RbSiF5 (P21/c) was studied in r2SCAN+rVV10, where its bulk modulus K equals 30 GPa.